According to B3LYP-D4/C-PCM, TS2 (Si–N hydrolysis assisted by H<sub>3</sub>PO<sub>4</sub>, Si nitride model cluster SiF<sub>3</sub>-NHSiH<sub>3</sub>, aqueous phase) (3 further explicit waters, etchant at 1 mol/L, associative path; at this point: 2 H transfers) has a d(Si–N) for the bond to the leaving group of 1.781 Å and an unsigned wavenumber of the imaginary mode of 891 1/cm. At the ωB97X-D3(BJ) level, the gas-phase reaction Si(CH3)2(N(CH3)2)2 + SiH(OSiH3)3 → SiH(CH3)2(N(CH3)2) + Si(OSiH3)3(N(CH3)2) (second reactant: a molecular model of a hydride; surface modeled: silica) shows a length of the first reactant's silicon–nitrogen bond undergoing reaction of 1.73 Å, a Mayer bond order of the first reactant's reacting silicon–nitrogen bond of 1.09, a Hirshfeld partial charge on the Si atom of the first reactant of 0.43 e, a length of the reacting Si–H bond in the second reactant of 1.47 Å, a Mayer bond index for the Si-H bond that reacts in the second reactant of 0.97 and a Hirshfeld partial charge on Si at the reaction site of the second reactant of 0.56 e. At the ωB97X-D3(BJ) level, gaseous Si(NSi2H6)⁺ (singlet, cation of: (disilylamido)silicon) shows a central atom–ligand distance d(Si–N) of 1.628 Å. According to B3LYP-D4/C-PCM, the fourth transition state in the aqueous cleavage of the Si-N bond of Si(NH2)2F-NHSiH3 (a cluster model of silicon nitride) by NH3 (3 further explicit waters, etchant at 1 mol/L, associative path; at this point: H transfer) has a d(Si–N) for the bond to the leaving group of 1.924 Å and an unsigned wavenumber of the imaginary mode of 619 1/cm. According to B3LYP-D4/C-PCM, the third transition state in the aqueous cleavage of the Si-N bond of Si(SiH3)(NH2)2-NHSiH3 (a cluster model of silicon-rich nitride) by HF with H3O⁺ (3 further explicit waters, etchant at 1 mol/L, its parts already together, associative path; at this point: H transfer) has a d(Si–N) for the bond to the leaving group of 1.826 Å and an unsigned wavenumber of the imaginary mode of 532 1/cm. At the B3LYP-D4/C-PCM level, the Si(NH<sub>2</sub>)<sub>3</sub>-NHSiH<sub>3</sub> cluster model of silicon nitride at the third transition state of Si–N cleavage by HF(aq) (3 further explicit waters, etchant at 1 mol/L, associative path; at this point: H transfer) shows a d(Si–N) for the bond to the leaving group of 2.023 Å and an unsigned wavenumber of the imaginary mode of 612 1/cm. At the B3LYP-D4/C-PCM level, the third transition state in the aqueous cleavage of the Si-N bond of Si(NH2)2F-NHSiH3 (a cluster model of silicon nitride) by two HF (3 further explicit waters, etchant at 1 mol/L, its parts already together, associative path; at this point: Si-F forms) shows a d(Si–N) for the bond to the leaving group of 1.710 Å, an unsigned wavenumber of the imaginary mode of 93 1/cm, a Si-F distance (forming bond) of 2.716 Å and an angle θ between the incipient bond and the bond to the leaving group (LG) of 178 deg. According to B3LYP-D4/C-PCM, the fourth intermediate in the aqueous cleavage of the Si-N bond of Si(NH2)3-NHSi(OH)3 (a cluster model of silicon nitride) by water (3 further explicit waters, in pure water, associative path; at this point: adduct) has a d(Si–N) for the bond to the leaving group of 2.020 Å, a new Si–O bond length of 1.593 Å and an angle of the new bond relative to the bond to the leaving group of 94 deg.